DFT results

With HISS, we obtain for the (11-20) surface of RbZnP (P63/mmc) (6.1 Å film) a CBM depth below vacuum of 2.26 eV.
With MACE-MPA-0 (machine-learned potential), we obtain for Ge substituting for Al (next to 6 Al, 3 Ta and 3 Zr) in Zr3Ta3Al2C4 (P3m1) (1 in 6) a substitution energy of 0.06 eV.
Calculations on VNi (P4/nmm, #129) with HSE06 yield a DOS within ~0.2 eV of EF of 0.456 states/eV per atom and an average band velocity magnitude at EF of 4.543 10⁵ m/s.
With r²SCAN+rVV10, we obtain for Na3Ca2TaO6(001) (Fddd, #70) (slab thickness = 9.8 Å) a CBM depth below vacuum of 0.85 eV.
With WC, we obtain for KRhSe2(11-20) (R3m, #160) (slab thickness = 9.6 Å) a VBM depth below vacuum of 3.35 eV.
Calculations on Mg4Au2Sn(10-11) (R-3m, #166) (slab thickness = 11.9 Å) with MS-PBEl yield a specific surface energy of 0.82 J/m².
With PBEsol, we obtain for RaSb2O6(11-20) (P-31m, #162) (slab thickness = 8.0 Å) a CBM depth below vacuum of 4.78 eV.
With AM05, we obtain for YTaN2O (Pmc2_1, #26) (remark: doubtful: it includes the strain energy of another functional's geometry) a formation energy per atom of -2.13 eV/atom.
Calculations on a Ni substitutional on Ge (Ni(Ge)) in Sc3GeTe2 (C2/c, #15) (1-in-6 replacement) with HSE06 (remark: doubtful: it includes the strain energy of another functional's geometry) yield a substitution energy of 2.01 eV.
Calculations on a P substitutional on Se (P(Se)) (next to 2 Ag, 3 Ca and 1 Y) in Ca2YAgSe4 (P2/m, #10) (1-in-16 replacement) with r²SCAN+rVV10 yield a calculated widest DOS gap near the Fermi level EF of 0.697 eV and a calculated energy gap between occupied and unoccupied states of 0.000 eV.
With r²SCAN+D3(BJ)-ATM+SOC, we obtain for Sc5GeTe4(100) (I4/m, #87) (slab thickness = 18.2 Å) a DOS within ~0.2 eV of EF of 0.548 states/eV per atom.
Calculations on the (100) surface of KInSe (Cmcm) (12.1 Å film) with r2SCAN yield an average nearest-neighbor distance ⟨dNN⟩ of 2.827 Å, a z_max − z_min of the slab's atomic positions of 12.70 Å and a shortest interatomic distance of 2.585 Å.
Calculations on MgHf3N(110) (Cmcm, #63) (slab thickness = 9.4 Å) with PBEsol yield a DOS within ~0.2 eV of EF of 0.986 states/eV per atom.
Calculations on NaGeSb(10-10) (P6_3mc, #186) (slab thickness = 10.4 Å) with PET-OMat-S (machine-learned potential) yield a specific surface energy of 0.59 J/m².
Calculations on Al2SeSTe (Cc, #9) with B1WC yield a volume of 26.2 Å^3/atom.
With PET-OMat-S (machine-learned potential), we obtain for a neutral missing Mn atom (v(Mn)) in Nb2Mn3Ge (R-3m, #166) (24-atom host supercell, chemical potentials taken from the elemental phases) an energy of formation of 2.12 eV.